Simulation summary

LAK on r2SCAN geometries predicts that an In atom (bonded to 5 O; 3.88 Å from the defect) at an O vacancy (charge 0; the missing O was bonded to 2 In and 1 Zn; nearest metals In at 1.7 Å, In at 2.0 Å, Zn at 2.6 Å, Ga at 3.4 Å and Ga at 3.7 Å) in a-InGaZnO₄ (remark: such values missed their lab check, which had only other elements; a learned potential made the glass; the sign means little, as η is near 1) has a ¹¹⁵In nuclear quadrupole coupling constant (C_Q) of -186 MHz.